Calculated properties

HfTa2B2C2 [P63/mmc]; r2SCAN; ρ: 13.16 g/cm^3; energy relative to competing phases: -13 meV per atom; E_coh: 8.00 eV/atom; electronic density of states at the Fermi level N(EF): 0.09 per eV per atom
Zn7BeTeSe7 [P1]; r2SCAN; ρ: 5.26 g/cm^3; E_coh: 2.94 eV/atom
LiAuIn3Pb [Cmcm]; r2SCAN; ρ: 8.42 g/cm^3; energy relative to competing phases: 73 meV per atom; E_coh: 2.71 eV/atom; electronic density of states at the Fermi level N(EF): 0.27 per eV per atom
CsNiPd3Te2 [Amm2]; r2SCAN; ρ: 7.32 g/cm^3; energy relative to competing phases: 85 meV per atom; E_coh: 3.59 eV/atom; electronic density of states at the Fermi level N(EF): 0.44 per eV per atom